Simulation summary

When Mn2SiGe (P21) is calculated with PBEsol, the shortest nearest-neighbor distance is 2.287 angstrom.
When Pt incorporated on the Pd sublattice (Pt_Pd) in C11b HfPd2 (1 of 18 replaced) is calculated with MACE-MPA-0 (machine-learned potential), the substitutional energy is -0.5 eV.
When As incorporated on the Ge sublattice (As_Ge) (next to 1 Si and 3 Sn) in SnSi2Ge3 (P3m1, trigonal) (1 of 12 replaced) is calculated with PBE (remark: doubtful), the average DOS within approximately ±0.4 eV of the Fermi level is 0.163 states/eV per atom.
We ran PET-OMat-S (machine-learned potential) on B3BiAsSb (P3m1, trigonal) and found that its volume per atom is 18 Å^3/atom.
When a (10-10)-oriented surface of α-Ti (film thickness 7.6 Å) is calculated with PBEsol, the average DOS within approximately ±0.2 eV of the Fermi level is 1.780 states/eV per atom.
We ran HSE06@PBE on Na4Ag2SbAs (Amm2) and found that its calculated band gap is 1.1 eV.
We ran SevenNet-l3i5+D3(BJ) (machine-learned potential) on Ba2Sr3Ta2Nb2O15 (P3m1, trigonal) and found that its volume per atom is 14 Å^3/atom.
When a neutral Ge vacancy in Ca2Pd3Ge (R-3m) (24-atom cell) is calculated with optB86b-vdW, the average DOS within approximately ±0.4 eV of the Fermi level is 0.390 states/eV per atom.
In experiments on InAs (F-43m), the longitudinal speed of sound is 4.35 km/s, the transverse speed of sound is 2.35 km/s and the Debye temperature is 249 K (bulk value). We ran LDA on zinc-blende InAs (F-43m) (remark: doubtful) and found that its polycrystalline longitudinal elastic wave velocity vl is 3.931 km s⁻¹, its aggregate shear-wave velocity VS is 1.901 km s⁻¹ and its Debye characteristic temperature from elastic data is 209.9 K.
When CdAlCrS4 (Imma, orthorhombic) is calculated with WC, the largest on-site spin moment is 2.798 μB and the orientationally averaged effective hole mass (harmonic average) is 0.986 m0.
When the (11-20) surface of SrLa (P-6m2) (11.6 Å film) is calculated with optB88-vdW, the average DOS within approximately ±0.2 eV of the Fermi level is 1.781 states/eV per atom.
We ran PBEsol on a neutral Ga vacancy in a sheet of InGaSSe (36-atom cell) (remark: doubtful) and found that its total spin magnetic moment of the cell is 0.479 μB and its largest on-site spin moment is 0.014 μB.